Formula	Case	Method	Remark	Average K bond length [Å]	Minimum K bond distance d_min [Å]	CN_eff(K)	Largest potassium shift from the ideal position [Å]	Average Ta bond length [Å]	Minimum Ta bond distance d_min [Å]
perovskite modification of KTaO3	P4mm phase, (001) film, biaxial strain of -3%	r2SCAN+rVV10	not checked against measurements; functionals give different space groups	2.777	2.730	11.6	0.12	1.941	1.878